Computed values

TiSiC2 (space group R3m) was studied in PET-OMat-S+D3(BJ) (machine-learned potential), where its shear modulus (Hill average) equals 64.48 GPa, its Young's modulus (Hill average) equals 172.9 GPa, its elastic constant C11 equals 327.6 GPa, its elastic constant C12 equals 108.7 GPa, its elastic constant C13 equals 96.69 GPa and its elastic constant C33 equals 366.7 GPa. Within MACE-MPA-0 (machine-learned potential), Co8CN (space group Fm-3m) is found to have a formation energy of 0.09 eV/atom. Be2Cr (space group P63/mmc) (-2.4% biaxial strain in the (10-10) plane) was studied in PBEsol (remark: doubtful), where its density of states within about 0.4 eV of the Fermi level equals 0.370 states/eV per atom. Within B3LYP, wurtzite AlN (space group P63mc) is found to have a computed band gap of 6.02 eV. When it is measured, the band gap is 6.2 eV (adamantine, 300 K). Zr3C2 (space group P63/mmc) (on the lattice of Ti3C2) was studied in LDA, where its density of states within about 0.2 eV of the Fermi level equals 0.145 states/eV per atom. SnSi2O6 (space group C222) ((001) plane strained biaxially by +0.8%) was studied in PBEsol, where its longest distance from Sn to its first shell of neighbours equals 1.929 Å and its strain normal to the (001) plane equals -1.084 %. Within LDA, Nb4CP3 (space group P3m1) is found to have a formation energy of -0.76 eV/atom. RbW2O6 (space group Fm-3m) ((001) plane strained biaxially by -1.5%) was studied in SevenNet-l3i5 (machine-learned potential), where its volume equals 13.4 Å³/atom. o-HfO2 (space group Pca2_1) was studied in HSE06, where its computed band gap equals 5.99 eV. When HfO2 (phase not stated) is measured, the band gap is 6.0 eV. SnGeSi2O8 (space group Pm) was studied in LDA, where its computed band gap equals 2.28 eV. Within PBEsol, Rh3Al (space group P-6m2) is found to have a density of states within about 0.2 eV of the Fermi level of 1.205 states/eV per atom, a mean Fermi velocity of 2.977 10⁵ m/s, a Drude plasma energy (mean over directions) of 5.284 eV, a Drude plasma energy (in the basal plane) of 5.855 eV, a Drude plasma energy (along c) of 3.898 eV and a resistivity times mean free path, ρλ (mean over directions) of 7.424 10⁻¹⁶ Ω m². Within r2SCAN, NbTiSi4 (space group C2/m) is found to have a computed band gap of 0.00 eV.